Computed values

With DFT-HSE06, we obtain for LaAcRb2Se4 [#10] (in the K2AcLaSe4 lattice) a calculated band gap of 3.11 eV.

With rMS-RPBEl, we obtain for GaZr2C [#160] an energy of formation of -0.79 eV/atom.

With WC, we obtain for NaSe2F2 [#12] a volume of 17.9 Å³/atom.

With PET-MAD-S 1.6 (machine-learned potential), we obtain for RbCdBiI6 [P312] a volume of 47.7 Å³/atom.

With DFT-r2SCAN, we obtain for Cu2PdCoN [#123] (under biaxial strain of -4.5% in the (001) plane) (remark: doubtful; without LO-TO splitting) a top optical phonon of 717 cm-1.

With DFT (LDA), we obtain for wurtzite magnesium selenide [#186] (under biaxial strain of +2.4% in the (10-10) plane) an energy relative to the unstrained cell of 6.157 meV/atom and a mean in-plane stress, positive in tension of 1.590 GPa.

When unstrained Al4C3 (R-3m) is measured, the band gap is 3.0 eV (approximate value). Calculations on rhombohedral Al4C3 [R-3m] (+1% biaxial strain in the (10-10) plane) with DFT-HSE06 yield a calculated band gap of 2.05 eV.

Calculations on MnLiCsTe2 [#119] (under biaxial strain of +1.6% in the (001) plane) with DFT-HSE06 (remark: not the ground state) yield a largest spin moment on one atom of 4.660 μB, an energy relative to the unstrained cell of 2.163 meV/atom and a mean in-plane stress, positive in tension of 0.636 GPa.